Computed values

| formula | space group | system | theory | volume [Å³ per atom] |
|---|---|---|---|---|
| ScSe<sub>2</sub>Y | R-3m | - | r²SCAN | 22.1 |
| Ca<sub>2</sub>P<sub>6</sub>Pt<sub>4</sub>Sr<sub>3</sub>Zn<sub>2</sub> | P-3m1 | - | r²SCAN | 20.8 |
| Bi<sub>2</sub>O<sub>7</sub>Pb<sub>2</sub> | Cc | - | r²SCAN | 15.8 |
| chalcopyrite AlCuTe<sub>2</sub> | - | - | r²SCAN | 27.6 |
| Pd<sub>2</sub>RhTh | Cmcm | nonmagnetic calculation | r²SCAN+rVV10 | 17.9 |
| Ca2Cu9Au | Immm | - | r²SCAN | 15.3 |
| AgMnSe<sub>2</sub> | I-42d | - | r²SCAN | 25.0 |
| Re<sub>2</sub>TiV | Fm-3m | - | GGA-PBEsol | 14.1 |
| SiO(SeO3) | P21 | - | r²SCAN+rVV10 | 14.3 |
| ZnI2 | Ibam | - | HSE06+D3 | 35.8 |
| HfNa<sub>12</sub>O<sub>6</sub> | R-3 | - | r²SCAN | 18.8 |
| CrH<sub>2</sub>N<sub>2</sub> | P6<sub>3</sub>/mmc | - | r²SCAN+rVV10 | 7.1 |
| O<sub>4</sub>SnZr | P2/c | - | r²SCAN | 12.2 |
| Al<sub>2</sub>As<sub>4</sub>MgSn | I-4 | - | r²SCAN+rVV10 | 24.8 |
| Be<sub>2</sub>GaLiSe<sub>4</sub> | Pc | - | r²SCAN+rVV10 | 19.6 |
| MoS<sub>3</sub> | Ama2 | - | r²SCAN+rVV10 | 27.9 |
| Au<sub>4</sub>HfSc | C2/m | - | GGA-PBEsol | 17.9 |
| Cu<sub>2</sub>Nb<sub>4</sub>O<sub>11</sub> | Cc | - | r²SCAN+U | 12.4 |
| Cu<sub>6</sub>Ga<sub>6</sub>Zr | Immm | - | r²SCAN | 13.9 |
| SrBeI4 | Pnma | - | r²SCAN | 41.5 |
| Os<sub>4</sub>Ru<sub>4</sub>Sn<sub>3</sub>Ta<sub>4</sub>Ti<sub>3</sub>W<sub>12</sub> | Amm2 | - | r²SCAN | 15.9 |
| O<sub>4</sub>TaTi | I4<sub>1</sub>md | - | r²SCAN+U | 11.4 |
| Li2VO3 | C2/c | - | r²SCAN+U | 10.0 |
| Al<sub>4</sub>Ca<sub>3</sub>Mg<sub>2</sub>P<sub>2</sub>Si<sub>4</sub> | C2/m | - | r²SCAN | 21.3 |